DFT results

compound; symmetry; case; theory; average Fermi velocity [×10⁵ m/s]
ReNbSi; P-62m, hexagonal; relaxed using the r2SCAN functional; HSE06; 3.62
MgCu2-type Pt₂Ba; -; relaxed using the r2SCAN functional; r2SCAN with spin–orbit coupling; 4.52
Rh₅B₄; P6₃/mmc, hexagonal; relaxed using the r2SCAN functional; LAK; 4.50
Rh₃La₇; P6₃mc, hexagonal; relaxed using the r2SCAN functional; PBEsol; 1.99